Simulation summary

Task: estimate the r²SCAN result for Co5B16 in Pmma, No. 51 (at 300 K) (remark: metallic, and in good metals electrons carry most of the heat; the lattice part leaves out scattering by electrons, so may be too high).
Answer: grain-interior phonon thermal conductivity parallel to a at 100 nm grain size 6.0 W/(m·K), lattice contribution to the thermal conductivity along b within one grain of size 100 nm 13 W/(m·K) and c-axis κph within one 100 nm crystallite 8.6 W/(m·K)